Simulation summary

| Crystal | Space group | System | Theory | Remark | Result |
|---|---|---|---|---|---|
| a-HfO₂ with a surface OH coverage of 6.7 per nm² | - | reaction O-H* + MoO2Cl2 → O-MoO2Cl* + HCl at a full inhibitor layer of acetylacetone (enol) (bound by Hacac + OH* → C5H7O2* + H2O; 3.3 per nm²), less one molecule per cell,, 1.19 nm² of surface per supercell | ωB97M-V//r2SCAN+rVV10 | not checked against measurements; from a constrained structure, not a true saddle; one patch of a glass that a learned potential made; the products lie above the transition state | ΔE‡ relative to the separated reactants -0.77 eV; shift of the transition-state energy by the inhibitor, inhibited less uninhibited surface, each at its best site 0.32 eV |
| gas-phase dissociative ionization e⁻ + CoCp(PH3) → Co(PH3)⁺ + Cp + 2 e⁻ | - | - | PBE0-D3(BJ)//ωB97X-D3(BJ) | not checked against measurements | thermodynamic threshold (T = 0 K) 9.65 eV |
| initially bare InP(110), after adsorbing 4.1 HCl per nm² | - | 1.47 nm² cell | r2SCAN+rVV10 | from a provisional projection | mean H-P ICOHP for added H bonded to 1 P -6.53 eV; avg. H-P bond order from ICOBI, added H on 1 P 0.95 |
| bare Mo(110) slab | - | N atom (in C8H24N4Ta; bonded to 2 C and Ta, and to Mo of the surface; N-C 1.45 to 1.47 Å, N-Ta 2.35 Å, N-surface Mo 2.19 Å) of reacted Ta(NMe2)5 (split into C8H24N4Ta (on Mo) and C2H6N (on Mo)), coverage 0.89 × 10¹⁴ cm⁻² | RPBE ΔSCF on r2SCAN+rVV10 geometries | its lab check passed, but had no case like this; other products may be lower | nitrogen 1s electron binding energy below the Fermi level after calibration against a single experimental peak 398.62 eV |
| Pd at an Ta site in a-TaN | - | average over sites | r²SCAN | a learned potential made the glass | QTAIM charge of Pd -0.11 e; Bader atomic volume of Pd 16.6 Å³; Pd magnetic moment 0.0 μB; first-neighbour distance of the Pd atom 2.14 Å |
| the gas-phase dissociative ionization e⁻ + Cu(OAc)2 → Cu(OAc)⁺ + OAc + 2 e⁻ | - | - | PBE0-D3(BJ)//ωB97X-D3(BJ) | not checked against measurements | thermodynamic threshold (T = 0 K) 11.89 eV |
| amorphous In-Ga-Zn oxide (In:Ga:Zn = 4:1:1) | - | O atom (bonded to 4 In; to 3 In and 1 Zn without the defect; 2.55 Å from the defect) at interstitial H (charge -1; as H on metal; nearest metals Zn at 1.7 Å, In at 2.1 Å, Ga at 2.2 Å, In at 3.2 Å and In at 3.7 Å) | LAK on r2SCAN geometries | such values missed their lab check; a learned potential made the glass; usually not the lowest form at this charge; includes a lasting rearrangement of the glass | ¹⁷O C_Q 2.82 MHz |
| otherwise clean GaN(10-10), strained by +3.0% in its plane | - | reaction CH3* + H* → CH4(g) (recombinative desorption) at two bonded surface atoms (Ga-CH3 and N-H), 1.40 nm² cell | r2SCAN+rVV10 | - | net charge of the reacting Ga atom from Bader analysis of the transition state 1.64 e; net charge of the reacting N atom from Bader analysis of the transition state -1.60 e; net charge of the reacting H atom from Bader analysis of the transition state 0.34 e; net charge of the reacting C atom from Bader analysis of the transition state -0.45 e |
| zinc-blende AlP | - | indium replacing aluminum, neutral charge state | r²SCAN | - | distance of the indium atom from its nominal lattice position 0.00 Å |
| SiCl(ads) on the mixed Si–Ti termination of C54-TiSi₂(131) (unit cell edges a < b < c) | - | - | rev-vdW-DF2 | some starts fell apart, so it may be short-lived | shortest bond from adsorbate Si to surface Si 2.36 Å; shortest Si–Ti bond length between adsorbate and surface 2.77 Å; intra-adsorbate Si–Cl bond length 2.09 Å |
| the gas-phase dissociative ionization e⁻ + Co(CO) → Co + CO⁺ + 2 e⁻ | - | - | B2GP-PLYP-D3(BJ)//ωB97X-D3(BJ) | not checked against measurements | thermodynamic threshold (T = 0 K) 15.03 eV |
| SiC | P6₃mc | 1/3[2-1-10](0001) slip, n-type 4H, shuffle set, electron carrier density 2×10²⁰ e⁻/cm³ | r²SCAN | not checked against measurements | unstable stacking fault energy γ_usf with in-plane relaxation also allowed 3918 mJ/m²; normalised shear displacement at the peak of the γ-line, relaxed laterally and along the normal 0.5 |
| *C₂H₆ → *C₂H₅ + *H on t-MoSi₂(112) (tetragonal phase, Si-terminated) | - | - | RPBE//rev-vdW-DF2 | the reactant is unbound in this method, so this means little | barrier height from the adsorbed reactant to the transition state 1.54 eV |
| the reaction CH3CH(CH3)OH* → CH3CH(CH3)O* + H* on Ru(0001) precovered with 1.9 (EtCp) per nm² | - | 1.59 nm² cell | rev-vdW-DF2 | this method missed its lab check on clean surfaces' barriers | barrier height from the adsorbed reactant to the transition state 0.49 eV |
| hydroxylated ZrO₂(-111) in the monoclinic phase, with 4.5 bridging OH/nm² | - | reaction Ru(tmm)(CO)3 → Ru(tmm)(CO)2* + CO (Ru(tmm)(CO)3 = tricarbonyl(trimethylenemethane)ruthenium) at a full inhibitor layer of 3-hexyne (bound by hexyne + H* → C6H11*; 3.0 per nm²), less one molecule per cell,, 1.33 nm² of surface per supercell | rev-vdW-DF2//r2SCAN+rVV10 | not checked against measurements; the reference layer relaxed to a lower form | energy of the adsorbed products relative to the separated reactants 1.38 eV |
| amorphous indium gallium zinc oxide with an atomic ratio of In:Ga:Zn = 4:2:3 | - | O atom (bonded to 1 In, 1 Ga and 1 Zn; 3.52 Å from the defect) at interstitial H (charge -1; as a hydroxyl; nearest metals Zn at 2.3 Å, Zn at 2.5 Å, Zn at 2.7 Å, In at 2.7 Å and In at 2.8 Å) | r²SCAN | such values missed their lab check; a learned potential made the glass; it may ionize in a larger cell; metals trap two of the electrons, and in HSE06 such forms are almost never as stable as charge +1 | ¹⁷O C_Q 5.22 MHz; quadrupolar asymmetry parameter ηQ 0.64 |
| gas-phase dipolar dissociation e⁻ + IrF → Ir⁺ + F⁻ + e⁻ | - | - | CCSD(T)//ωB97X-D3(BJ) | not checked against measurements; includes a large, rough spin-orbit shift; a ground state's spin is unsure | thermodynamic threshold (T = 0 K) 9.35 eV |
| gas-phase dissociative ionization e⁻ + InMe(O2CH) → In(O2CH)⁺ + CH3 + 2 e⁻ | - | - | r2SCAN-D4//ωB97X-D3(BJ) | not checked against measurements | thermodynamic threshold (T = 0 K) 9.63 eV |
| isolated neutral B–Sr atom pair | - | spin treatment: unrestricted, state: lowest found | scalar-relativistic MP2 | unlike r2SCAN's | net unpaired electron count at an internuclear distance of 1.8 Å 1 |
| clean (001) surface of monoclinic WO₃ | - | ordered monolayer of the amine C4H11N (R-NH2 → RNH2*, R = butyl), molecular coverage 1.84 nm⁻², 1 per periodic cell | rev-vdW-DF2 | this kind of calculation missed its lab check; such changes were mostly too negative | change in work function after coating, taken as the vacuum-level step with band bending neglected -1.33 eV |
| rock-salt MgO with 2 Be for Mg in 16 formula units | - | one quasi-random cell, (111) film at -1% biaxial strain, space group P1, pseudocubic axes a ≤ b ≤ c | PBEsol | not checked against measurements | lattice constant a 4.162 Å; unit-cell dimension b 4.162 Å; lattice parameter c 4.171 Å; Vf.u. 18.06 Å³; maximum absolute deviation of the lattice angles α, β, γ from 90° 0.5 degrees |
| Cu | Fm-3m | ruthenium on the copper sublattice at the γus configuration for (111) slip by 1/6[11-2] | r²SCAN | not checked against measurements | E_seg at the site nearest the fault plane, negative for binding 0.016 eV; minimum segregation energy among sites near the fault, negative if attractive -0.010 eV; Δγ per 1% of sites (dilute random solution estimate) 1.1 mJ/m² |
| gas-phase ion-pair formation e⁻ + Al(iPr)Cl2 → Al(iPr)Cl⁺ + Cl⁻ + e⁻ | - | - | ωB97M-V//ωB97X-D3(BJ) | not checked against measurements | thermodynamic threshold (T = 0 K) 8.20 eV |
| C | Fd-3m | Al on C's site, charge 0, spin 1/2, about C3v symmetry, nucleus: C with 4 C at 1.52 to 1.56 Å, 4.17 Å from the atom with the most spin, mean of 3 alike | HSE06 | - | isotropic ¹³C hyperfine coupling constant 0.91 MHz; axial component b of the carbon-13 hyperfine tensor (A∥ = a + 2b) 2.00 MHz; net unpaired spin inside the atomic Voronoi polyhedron 0.012 electrons; l = 1 component of the spin population in the atom's PAW sphere 0.009 electrons |
| single Cu adatom on the Ta(110) surface alloy with 25 at.% Ru in the outermost layer | - | - | r2SCAN+rVV10 | not checked against measurements; the added element's arrangement is assumed | Ea for hopping along the fast-diffusion direction 0.488 eV |
| beta-Si₃N₄ | - | zinc replacing silicon, charge state -2 | HSE06 | its small supercell probably lowers the symmetry | distance between Zn and its 3 nearest N neighbours 1.93 Å; force constant k of the Zn–N stretch (3 nearest N atoms) 9.2 eV/Å²; distance between Zn and its 4th closest N neighbour 1.94 Å; bond-stretching force constant k between Zn and its 4th closest N atom 8.6 eV/Å² |
| substitutional Sb at a top-layer Si site of the Si-terminated TaSi₂(10-12) surface | - | - | RPBE on rescaled rev-vdW-DF2 geometries | the same calculation in rev-vdW-DF2 missed its lab check on pure metals | Sb-on-Si defect formation energy E_f (chemical potentials: gas-phase SbH₃ − 3/2 H₂ for Sb, elemental solid for Si) -1.49 eV; E_segr from a like site at 4.2 Å depth to this site (negative if exothermic) -2.24 eV |
| the gas-phase reaction GeMe3(NHiPr) → GeMe3(NH2) + propene | - | - | transition-state theory on CCSD(T)//PBE0-D3(BJ) | not checked against measurements | common logarithm of the unimolecular rate coefficient in the high-pressure limit (s⁻¹), 200 °C -16.9; common logarithm of the unimolecular rate coefficient in the high-pressure limit (s⁻¹), 300 °C -11.7; common logarithm of the unimolecular rate coefficient in the high-pressure limit (s⁻¹), 400 °C -8.0 |
| Heusler Cu2TiIn | Fm-3m | r2SCAN structure | r2SCAN with spin–orbit coupling | - | areal ballistic conductance for transport normal to the (001) plane 0.565 ×10¹⁵ S/m²; areal ballistic conductance for transport normal to the (110) plane 0.598 ×10¹⁵ S/m²; areal ballistic conductance for transport normal to the (111) plane 0.639 ×10¹⁵ S/m² |
| BH(OH)⁻ formation by electron attachment to gas-phase BH₂(OH) with loss of a neutral hydrogen atom | - | - | PBE0-D3(BJ)//ωB97X-D3(BJ) | not checked against measurements | thermodynamic threshold (T = 0 K) 4.30 eV |
| a-SiO₂ with a surface OH coverage of 4.1 per nm² | - | reaction O-H* + SiH3Cl → O-SiH2Cl* + H2, 1.45 nm² surface unit cell, gas-phase pressure of 10 Pa | transition-state theory on rev-vdW-DF2//r2SCAN+rVV10 | this method missed its lab check on sticking probabilities; one patch of a glass that a learned potential made; the slab has a lower form; with estimated vibrations | log10 of the rate constant from the adsorbed state in s⁻¹ at 250 °C 0.4 |
| process e⁻ + AlH₂(OH₂) → AlH(OH₂)⁻ + H (DEA, gas phase, product anion as loosely associated fragments) | - | - | ωB97M-V//ωB97X-D3(BJ) | not checked against measurements | thermodynamic threshold (T = 0 K) 2.07 eV |